Simulation summary

- Pt₂SSe₇Sn₂ in Cm, #8, sheet, 2 ML: TASK (remark: doubtful) VBM depth below vacuum 5.9 eV
- Na4LiI5 in Immm, (100) surface, 6.7 Å film: DFT-PBEsol VBM depth below vacuum 5.4 eV
- Al₂As₃Ga (010) in Pmn2₁, #31, thickness t = 12.1 Å: DFT (r2SCAN) VBM depth below vacuum 5.4 eV
- Cd₃S₃TeZn (112̄0) in P3m1, #156, thickness t = 10.3 Å: hybrid DFT (HSE06) VBM depth below vacuum 5.8 eV
- PSe₄Y in P1̄, #2, sheet, 1L: r2SCAN+D3(BJ)-ATM VBM depth below vacuum 6.3 eV
- BaSrW2O8 in I-4m2, (100) surface, 7.8 Å film: DFT-PBEsol VBM depth below vacuum 7.3 eV
- Se₆Sn₂Zr in R3̄, #148, sheet, 2 ML: HSE06+D3 VBM depth below vacuum 6.7 eV
- HgZn3Se4 in P3m1, (11-20) surface, 4.1 Å film: DFT-PBEsol VBM depth below vacuum 5.9 eV
- Ga3TeSeS in Cm, sheet, 1 layer: DFT (LDA) (remark: doubtful) VBM depth below vacuum 5.3 eV
- Cd₃MgSTe₃ (112̄0) in R3m, #160, thickness t = 6.7 Å: hybrid DFT (HSE06) VBM depth below vacuum 6.0 eV
- HgZn4S3Te2 in Cm, (010) surface, 4.1 Å film: DFT-PBEsol VBM depth below vacuum 5.6 eV
- ScBiSe3 in P21/m, (100) surface, 13.0 Å film: BEEF-vdW VBM depth below vacuum 6.3 eV
- Mn₂NiO₈ in P3̄, #147, sheet, 2 ML: rVV10 VBM depth below vacuum 7.8 eV
- MoReSe₆Ta, Br at the Se position (next to 1 Mo and 2 Re) in a sheet, 1 in every 18 substituted: MVS (remark: doubtful) VBM depth below vacuum 4.9 eV
- GaNbO4 in P2/c, (010) surface, 11.1 Å film: DFT-PBEsol VBM depth below vacuum 7.4 eV
- Mg3Hf2TiN6 in C2/m, (100) surface, 13.2 Å film: DFT (r2SCAN) VBM depth below vacuum 4.1 eV
- BaHfS3 in Pnma, (001) surface, 13.8 Å film: SG4 VBM depth below vacuum 5.6 eV
- As₂GaK₂Li (110) in Cmce, #64, thickness t = 14.4 Å: HISS VBM depth below vacuum 3.8 eV
- Cd₂Hg₂Se₅Zn (100) in I4̄m2, #119, thickness t = 4.2 Å: r2SCAN+rVV10 VBM depth below vacuum 5.6 eV
- Al₂In₂NP₃ (112̄0) in P3m1, #156, thickness t = 9.6 Å: HSE12s VBM depth below vacuum 5.7 eV
- HfS₄Zr, neutral Zr monovacancy in a sheet, periodic cell with 24 atoms: MS0 VBM depth below vacuum 6.7 eV
- Cs₂PdS₂ (100) in Cmc2₁, #36, thickness t = 3.7 Å: HSE12+SOC VBM depth below vacuum 4.1 eV
- Br₃CaTl, In at the Ca position in a sheet, 1 in every 6 substituted: HISS VBM depth below vacuum 5.2 eV
- Zr3S5Te in P31m, sheet, 3 layers: DFT (LDA) VBM depth below vacuum 6.1 eV
- CdISb in P2₁/m, #11, sheet, 1L: rVV10 VBM depth below vacuum 5.2 eV
- SnGe3 in I-42d, (110) surface, 8.3 Å film, hydrogen-capped: hybrid DFT (HSE06) VBM depth below vacuum 4.7 eV
- KCrO2 in P63/mmc, (11-20) surface, 7.6 Å film: r2SCAN+rVV10 (remark: not the ground state) VBM depth below vacuum 1.8 eV
- Cl₆HgMnRb₂ (112̄0) in R3̄, #148, thickness t = 10.9 Å: DFT (r2SCAN) (remark: not the ground state) VBM depth below vacuum 6.4 eV
- F₆SrZn₂ (010) in C2/m, #12, thickness t = 8.0 Å: N12 VBM depth below vacuum 7.7 eV
- CaK₂S₄Sn₂ (010) in C2/m, #12, thickness t = 6.0 Å: vdW-DF VBM depth below vacuum 4.1 eV
- AgLaO (100) in P4/nmm, #129, thickness t = 10.0 Å: HISS+SOC VBM depth below vacuum 2.4 eV
- AgS₂Y (001) in C2/m, #12, thickness t = 12.2 Å: r2SCAN+D3(BJ)-ATM+SOC VBM depth below vacuum 5.5 eV